Calculated properties

Compound & Symmetry & Theory & Result & experiment \\
\hline
GdZnAlGe2 & P3m1, no. 156 & r²SCAN+rVV10 & ρ_calc 6.40 g cm⁻³; energy relative to competing phases -24 meV per atom; cohesive energy 4.08 eV atom⁻¹; DOS at the Fermi level 0.13 per eV per atom & - \\
barium magnesium tantalate (Ba3MgTa2O9) & P63/mmc, no. 194 & r2SCAN meta-GGA & ρ_calc 7.30 g cm⁻³; energy relative to competing phases 29 meV per atom; cohesive energy 6.57 eV atom⁻¹ & Ba3MgTa2O9 (1:2 ordered hexagonal perovskite, P-3m1): density = 7.636 g/cm³ (theoretical density from lattice parameters) \\
pyrochlore Lu2Ge2O7 & Fd-3m & r²SCAN+rVV10 & ρ_calc 8.59 g cm⁻³; energy relative to competing phases -65 meV per atom; cohesive energy 6.30 eV atom⁻¹ & - \\
NaUCl6 & P-31c & r²SCAN+rVV10 & ρ_calc 3.40 g cm⁻³; energy relative to competing phases -34 meV per atom; cohesive energy 3.93 eV atom⁻¹ & - \\
Sc2HfO5 & Cmc21 & r2SCAN meta-GGA & ρ_calc 5.41 g cm⁻³; energy relative to competing phases 18 meV per atom; cohesive energy 7.40 eV atom⁻¹ & - \\
Na2MgSiO4 & Pc & r2SCAN meta-GGA & ρ_calc 2.69 g cm⁻³; energy relative to competing phases -8 meV per atom; cohesive energy 5.15 eV atom⁻¹ & - \\
HfCo2Si2 & I4/mmm, no. 139 & r2SCAN meta-GGA & ρ_calc 8.98 g cm⁻³; energy relative to competing phases -9 meV per atom; cohesive energy 5.72 eV atom⁻¹; DOS at the Fermi level 0.40 per eV per atom & - \\
NaOCN & R3m & r2SCAN meta-GGA & ρ_calc 1.94 g cm⁻³; energy relative to competing phases 79 meV per atom; cohesive energy 5.12 eV atom⁻¹ & density = 1.937 g/cm³ (F5_1 type) \\
Li2PdP2O7 & Imma, no. 74 & r²SCAN+rVV10 & ρ_calc 3.38 g cm⁻³; energy relative to competing phases 14 meV per atom; cohesive energy 5.05 eV atom⁻¹ & - \\
CrNi14Ge & P4/mmm & r2SCAN meta-GGA & ρ_calc 9.08 g cm⁻³; energy relative to competing phases 31 meV per atom; cohesive energy 4.56 eV atom⁻¹; DOS at the Fermi level 1.06 per eV per atom & - \\
monazite-type praseodymium phosphate & - & r²SCAN+rVV10 & ρ_calc 5.27 g cm⁻³; energy relative to competing phases -255 meV per atom & - \\
Sc5SeS5 & C2/m, no. 12 & r2SCAN meta-GGA & ρ_calc 3.59 g cm⁻³; energy relative to competing phases 21 meV per atom; cohesive energy 5.55 eV atom⁻¹; DOS at the Fermi level 0.34 per eV per atom & - \\
InAl3Sb4 & P-43m, no. 215 & r²SCAN+rVV10 & ρ_calc 4.66 g cm⁻³; energy relative to competing phases 6 meV per atom; cohesive energy 3.34 eV atom⁻¹ & - \\
Fe5Ge2B & I4/mcm, no. 140 & r2SCAN meta-GGA & ρ_calc 7.96 g cm⁻³; energy relative to competing phases 115 meV per atom; cohesive energy 4.67 eV atom⁻¹; DOS at the Fermi level 0.65 per eV per atom & - \\
CoIn24Si23O72 & P312, no. 149 & r2SCAN meta-GGA & ρ_calc 4.77 g cm⁻³; energy relative to competing phases 99 meV per atom; cohesive energy 5.44 eV atom⁻¹ & - \\
Ho2Pd2Pb & Cmmm & r2SCAN meta-GGA & ρ_calc 11.12 g cm⁻³; energy relative to competing phases 29 meV per atom; DOS at the Fermi level 0.43 per eV per atom & - \\